r2SCAN+D3(BJ)+SOC predicts that P_C (site 2 of 2) in Hf₅C₃Sn₂ (space group C2/m) (site fraction 1/9) has a DOS within ~0.4 eV of E_F of 0.302 states/eV per atom. r2SCAN+rVV10 predicts that WZrGe (space group Pnma) has a DOS within ~0.4 eV of E_F of 0.382 states/eV per atom. BEEF-vdW predicts that Pt_Ca⁰ in Al₆Pt₄Ca (space group P-6m2) (66 atoms per supercell) has a DOS within ~0.4 eV of E_F of 0.383 states/eV per atom. r2SCAN predicts that Inᵢ⁰ in In₂RhY₆ (space group P-62m) (27 atoms per supercell) has a DOS within ~0.4 eV of E_F of 1.015 states/eV per atom. HSE06 gives Ga substituting for Al in Sr3HfAl2O9 (space group P-3m1) (25% Ga) a DOS within ~0.4 eV of E_F of 0.425 states/eV per atom. PBEsol predicts that V_Pt⁰ in PtY₄Se₂S (space group P2/m) (32 atoms per supercell) has a DOS within ~0.4 eV of E_F of 0.530 states/eV per atom. HSE06+D3(BJ) gives Pt₃TeS₃Se₂ (space group P3m1) a DOS within ~0.4 eV of E_F of 0.109 states/eV per atom. PBEsol predicts that P_Si in GeSiC₃ (space group R-3m) (site fraction 1/8) has a DOS within ~0.4 eV of E_F of 0.080 states/eV per atom. AM05 gives Ni₃PdCa₂As₄ (space group P-4m2) a DOS within ~0.4 eV of E_F of 0.560 states/eV per atom. rMGGAC gives a neutral Pd vacancy in CaMg11Pd (space group C2/m) (52-atom cell) a DOS within ~0.4 eV of E_F of 0.433 states/eV per atom. PBEsol gives IrMo₅V₆ (space group Immm) a DOS within ~0.4 eV of E_F of 0.596 states/eV per atom. r2SCAN predicts that Ti_Cu⁰ in CuMoTi (space group P4/nmm) (24 atoms per supercell) has a DOS within ~0.4 eV of E_F of 0.734 states/eV per atom. HSE06 predicts that CoRuMo₂Ta₄ (space group R-3m) has a DOS within ~0.4 eV of E_F of 0.289 states/eV per atom, a spin polarization P close to the Fermi level of 23.85 % and a max. atomic spin moment m_s of 1.833 Bohr magnetons. vdW-DF-C09 predicts that V_Sc⁰ in Nb₂ScMgN₄ (space group P2/m) (32 atoms per supercell) has a DOS within ~0.4 eV of E_F of 0.322 states/eV per atom. PBEsol predicts that Co2Ni5RuGe2Si6 (space group P1) has a DOS within ~0.4 eV of E_F of 0.367 states/eV per atom and a ΔE_mix vs. R3 CoNi₃GeSi₃ and R3 CoRu₃GeSi₃ of -22.51 meV atom⁻¹. HISS predicts that Cu_Pt (next to 2 Pt, 4 Si, 4 Ti and 2 Zr) in Pt₂TiZrSi₂ (space group Pmc2₁) (site fraction 1/8) has a DOS within ~0.4 eV of E_F of 0.251 states/eV per atom. r2SCAN gives Sc_Si⁰ in Sc₆Si₂Te₃Se (space group P-1) (36 atoms per supercell) a DOS within ~0.4 eV of E_F of 0.503 states/eV per atom. r2SCAN+SOC gives Ti_Ta in RhVTa₂ (space group P4₂/mmc) (site fraction 1/16) a DOS within ~0.4 eV of E_F of 0.772 states/eV per atom. PBEsol gives Zn_Co in Ni₂CoFeB₂ (space group Cm) (site fraction 1/6) a DOS within ~0.4 eV of E_F of 0.868 states/eV per atom, a spin polarization P close to the Fermi level of -36.85 %, a total spin moment per cell of 15.4 Bohr magnetons and a max. atomic spin moment m_s of 1.824 Bohr magnetons. PBEsol gives Li_Re⁰ in ReLiO₃ (space group R3c) (40 atoms per supercell) a DOS within ~0.4 eV of E_F of 0.355 states/eV per atom. r2SCAN+SOC predicts that Na_Ca in inverse perovskite TlCa₃N (site fraction 1/24) (remark: doubtful) has a DOS within ~0.4 eV of E_F of 0.585 states/eV per atom. HISS gives Nb₂ZrHf₃N₆ (space group P-6m2) a DOS within ~0.4 eV of E_F of 0.261 states/eV per atom. LDA gives Ag_Ru in Ga₂Ru₂YC (space group P4/mmm) (site fraction 1/8) a DOS within ~0.4 eV of E_F of 0.486 states/eV per atom. rev-vdW-DF2 gives Ge substituting for Te in PtTe (space group R-3m) (1 in 14) a DOS within ~0.4 eV of E_F of 0.448 states/eV per atom. HSE06 gives V_In⁰ in AlInZnZr (space group Pmmm) (32 atoms per supercell) a DOS within ~0.4 eV of E_F of 0.247 states/eV per atom. r2SCAN predicts that Hf_Nb in Nb₄N₅ (space group I4/m) (x_Hf = 25%) has a DOS within ~0.4 eV of E_F of 0.203 states/eV per atom. HSE06 gives V_P⁰ in Ni₂UP₂ (space group I4/mmm) (25 atoms per supercell) a DOS within ~0.4 eV of E_F of 0.295 states/eV per atom, a spin polarization P close to the Fermi level of 16.79 %, a total spin moment per cell of 9.984 Bohr magnetons and a max. atomic spin moment m_s of 1.917 Bohr magnetons. PBEsol predicts that V_As⁰ (site 1 of 3) in Cu₃AgLa₂As₄ (space group P-4m2) (30 atoms per supercell) has a DOS within ~0.4 eV of E_F of 0.238 states/eV per atom. SOGGA gives Pd_Ni in InNi₄Zr (space group F-43m) (site fraction 1/16) a DOS within ~0.4 eV of E_F of 0.821 states/eV per atom. HSE06 gives Pb substituting for Al in PdAl2 (space group Fm-3m) (6.25% Pb) a DOS within ~0.4 eV of E_F of 0.334 states/eV per atom. optB88-vdW predicts that a neutral Pd vacancy in LuPd2Si2 (space group I4/mmm) (25-atom cell) has a DOS within ~0.4 eV of E_F of 0.467 states/eV per atom. LDA predicts that ScHfAs (space group Pmm2) has a DOS within ~0.4 eV of E_F of 0.696 states/eV per atom.